| crystal | method | remark | 0 K thermochemical threshold energy [eV] |
|---|---|---|---|
| appearance of O⁺ from gaseous SOF under electron impact (co-products: SF + 2 e⁻) | B2GP-PLYP-D3(BJ)//ωB97X-D3(BJ) | not checked against measurements | 18.93 |
| gas-phase dissociative ionization e⁻ + MoCl3(PMe3) → MoCl2(PMe3)⁺ + Cl + 2 e⁻ | PBE0-D3(BJ)//ωB97X-D3(BJ) | not checked against measurements; a ground state's spin is unsure | 10.40 |